1. orthorhombic CaMgAu2Al [F222, No. 22]: WC V/N 21.1 Å^3/atom
2. WC-type vanadium(III) nitride [P-6m2, No. 187]: vdW-DF-cx DOS within ~0.4 eV of E_F 0.239 states/eV per atom
3. trigonal NbTi2SiC4 [P3m1, No. 156]: GGA-PBEsol bulk modulus K 187 GPa
4. hexagonal zirconium disulphide [P63mc, No. 186]: r²SCAN+D3(BJ) V/N 23.0 Å^3/atom